AlBNAs [P-6m2] was studied in PBE+D3(BJ) (remark: doubtful), where its one-third of the trace of the high-frequency dielectric tensor equals 12.49 and its directionally averaged long-wavelength refractive index equals 3.534.